DFT results

We ran PW91 on SnGe₂C in No. 187 and found that its VRH shear modulus G is 50.36 GPa, its VRH-averaged elastic modulus E is 123.2 GPa, its elastic stiffness coefficient c11 is 144.4 GPa, its elastic stiffness coefficient c12 is 45.86 GPa, its elastic stiffness coefficient c13 is 27.24 GPa and its elastic stiffness coefficient c33 is 176.9 GPa. When Cs₂LiSbBr₆ in No. 123 is calculated with SevenNet-0 (machine-learned potential), the VRH shear modulus G is 7.63 GPa, the VRH-averaged elastic modulus E is 19.97 GPa, the elastic stiffness coefficient c11 is 41.65 GPa, the elastic stiffness coefficient c12 is 13.30 GPa, the elastic stiffness coefficient c13 is 10.25 GPa and the elastic stiffness coefficient c33 is 18.81 GPa.